Simulation summary

Q: What does RPBE-D3//r²SCAN+rVV10 give for SiH3(OH) adsorbed on silanol-terminated α-cristobalite SiO2(101), 4.9 single (non-geminal) silanols per nm² (molecularly adsorbed at 0.61 per nm²) (remark: the same calculation in r2SCAN+rVV10 missed its lab check)?
A: The adsorption energy (negative if bound) is -0.61 eV.